First-principles data

r²SCAN+rVV10//rev-vdW-DF2 gives RhCl(CO)2 adsorbed on Si-terminated MnP-type RhSi(011) (axes b < a < c) precovered with 7.6 I per nm² (1.58 nm² cell) (remark: the same calculation in rev-vdW-DF2 missed its lab check on clean surfaces) an adsorption energy (negative values indicate binding) of -1.42 eV.
r²SCAN+rVV10//rev-vdW-DF2 predicts that Si2H6 adsorbed on Si-terminated Mo3Si(110) precovered with 7.4 Br per nm² (1.35 nm² cell) (remark: the same calculation in rev-vdW-DF2 missed its lab check on clean surfaces) has an adsorption energy (negative values indicate binding) of -0.32 eV.
r²SCAN+rVV10 gives SiMe3Cl adsorbed on InP(100)-(2×2), ending in P dimers with one H each (coverage 0.72 per nm², intact) (remark: not checked against measurements) an E_ads (negative for stable adsorption) of -0.55 eV.
RPBE//rev-vdW-DF2 predicts that SiCl4 adsorbed on Ni-terminated δ-Ni2Si(100) (axes b < a < c) precovered with 5.7 CO per nm² (1.05 nm² cell) (remark: the same calculation in rev-vdW-DF2 missed its lab check on clean surfaces) has an adsorption energy (negative values indicate binding) of 0.41 eV.
rev-vdW-DF2//r²SCAN+rVV10 gives MoCl5 adsorbed on H-terminated 4H-SiC(0001), with one H on each top Si atom (coverage 1.02 × 10¹⁴ cm⁻², molecular state) (remark: not checked against measurements; the gap nearly closes, so it's sensitive to the cell and method) an E_ads (negative for stable adsorption) of -0.35 eV.
r²SCAN+rVV10 gives the O3 adsorption complex on clean Ni(100) (coverage 1.04 × 10¹⁴ cm⁻², molecular state) (remark: this method missed its lab check; at best metastable, as a reacted form is lower in r2SCAN+rVV10) an E_ads (negative for stable adsorption) of -4.68 eV.
rev-vdW-DF2 gives Al(N(CH3)2)3 adsorbed on Al-terminated θ-CuAl2(001) precovered with 2.2 Me-amd per nm² (1.83 nm² cell, Me-amd: N,N'-dimethylacetamidinate) (remark: this method missed its lab check on clean surfaces; the layer rearranges into a higher form than its reference, and a lower one may exist; the layer has a lower arrangement that the search missed) an adsorption energy (negative values indicate binding) of -1.89 eV and a weakening of adsorption relative to the clean surface (positive if weaker) of 0.79 eV.
rev-vdW-DF2//r²SCAN+rVV10 predicts that α-cristobalite SiO2(101) with 4.9 Cl per nm² and adsorbed CO (coverage 0.61 × 10¹⁴ cm⁻², molecular state) (remark: not checked against measurements) has an E_ads (negative for stable adsorption) of -0.13 eV.
optB88-vdW//rev-vdW-DF2 predicts that (CH3)3CNH2 adsorbed on CH3-precovered Ru(0001) with 5.9 CH3 per nm² (periodic surface cell of 1.02 square nanometres) (remark: the same calculation in rev-vdW-DF2 missed its lab check on clean surfaces) has an adsorption energy (negative values indicate binding) of -0.90 eV and a weakening of adsorption relative to the clean surface (positive if weaker) of 0.59 eV.
optB88-vdW//rev-vdW-DF2 gives CH4 on CH3-precovered (6.5 nm⁻²) Si-terminated tetragonal MoSi2(112) (periodic surface cell of 1.24 square nanometres) (remark: the same calculation in rev-vdW-DF2 missed its lab check on clean surfaces; the surface itself rearranges; the layer has a lower arrangement that the search missed; may include a further rebuilding of the surface) an adsorption energy (negative values indicate binding) of -0.19 eV and a weakening of adsorption relative to the clean surface (positive if weaker) of -0.01 eV.
optB88-vdW//rev-vdW-DF2 predicts that SiH(CH3)3 on iridium(111) with a Me-amd precoverage of 2.5 per nm² (1.61 nm² cell, Me-amd: N,N'-dimethylacetamidinate) (remark: the same calculation in rev-vdW-DF2 missed its lab check on clean surfaces) has an adsorption energy (negative values indicate binding) of -0.78 eV.
RPBE-D3//r²SCAN+rVV10 predicts that SiMe4 adsorbed on hydroxylated bixbyite In2O3(111), with 3.4 bridging OH per nm² (coverage 0.56 per nm², intact) (remark: not checked against measurements) has an E_ads (negative for stable adsorption) of -0.56 eV.
RPBE-D3//r²SCAN+rVV10 predicts that ZnEt2 adsorbed on hydroxylated MgO(111), with 13.1 bridging OH per nm² (coverage 1.09 per nm², intact) (remark: not checked against measurements) has an E_ads (negative for stable adsorption) of -0.81 eV.
r²SCAN+rVV10 gives CoCp(CO)2 adsorbed on Si(111), with one Cl on each top Si atom (coverage 0.87 × 10¹⁴ cm⁻², molecular state) (remark: not checked against measurements) an E_ads (negative for stable adsorption) of -0.44 eV.
ωB97M-V//r²SCAN+rVV10 predicts that nitrogen adatom on germanium (111) whose top-layer atoms each carry one hydrogen atom (0.80/nm² coverage) (remark: not checked against measurements; at best metastable, as a reacted form is lower in r2SCAN+rVV10; a bond of the surface opens) has an E_ads (negative for stable adsorption) of -2.34 eV and an adsorption energy with respect to 1/2 N2(g) of 2.66 eV.
rev-vdW-DF2 gives TiF4 on Al-precovered (17.1 nm⁻²), Al-terminated Al3Ti(110) (periodic surface cell of 1.4 square nanometres) (remark: this method missed its lab check on clean surfaces) an adsorption energy (negative values indicate binding) of -0.40 eV.
rev-vdW-DF2 gives atomic I adsorbed on Ni/Si-terminated NiSi(111) precovered with 0.6 iPr-dad per nm² (1.54 nm² cell, iPr-dad: 1,4-diisopropyl-1,4-diazabutadiene) (remark: this method missed its lab check on clean surfaces) an adsorption energy (negative values indicate binding) of -2.90 eV.
r²SCAN+rVV10 gives N2H4 adsorbed on bare β-Si3N4(0001) (coverage 0.67 per nm², intact) (remark: not checked against measurements; the surface is metastable, as it has a lower form) an E_ads (negative for stable adsorption) of -3.06 eV.
vdW-DF2 gives BCl3 adsorbed on Cu(100) with 0.5 ML Cl in fourfold hollow sites, c(2×2) (coverage 0.99 × 10¹⁴ cm⁻², molecular state) (remark: not checked against measurements) an E_ads (negative for stable adsorption) of -0.32 eV.
optB88-vdW//rev-vdW-DF2 gives SiH2I2 adsorbed on Co/Si-terminated CoSi(100) precovered with 1.9 ethylcyclopentadienyl groups per square nanometre (periodic surface cell of 1.56 square nanometres) (remark: the same calculation in rev-vdW-DF2 missed its lab check on clean surfaces; it may split as it lands) an adsorption energy (negative values indicate binding) of -2.36 eV.
ωB97M-V//r²SCAN+rVV10 predicts that MgCp2 adsorbed on hydroxylated α-Al2O3(0001), with 15.3 bridging OH per nm² (coverage 0.73 × 10¹⁴ cm⁻², molecular state) (remark: not checked against measurements; partly dissociated, with a bond stretched by over 18%) has an E_ads (negative for stable adsorption) of -1.12 eV.
r²SCAN+rVV10//rev-vdW-DF2 gives RhCl(PF3)2 adsorbed on Rh(211) precovered with 11.2 B per nm² (1.78 nm² cell) (remark: the same calculation in rev-vdW-DF2 missed its lab check on clean surfaces; the surface itself rearranges; a bond is so stretched that an adsorbate may be little more than its pieces; it may split as it lands; the slab's lower magnetic state isn't used) an adsorption energy (negative values indicate binding) of -4.59 eV.
RPBE-D3//r²SCAN+rVV10 predicts that HBr on NH2/H-terminated AlN(10-10), one NH2 per top Al and one H per top N (coverage 1.08 × 10¹⁴ cm⁻², molecular state) (remark: not checked against measurements; at best metastable, as a reacted form is lower in r2SCAN+rVV10) has an E_ads (negative for stable adsorption) of -0.25 eV.
ωB97M-V//r²SCAN+rVV10 gives SiF4 adsorbed on fluorinated anatase TiO2(101), with 5.2 terminal F and 5.2 bridging F per nm² (coverage 0.86 per nm², intact) (remark: not checked against measurements) an E_ads (negative for stable adsorption) of -0.26 eV.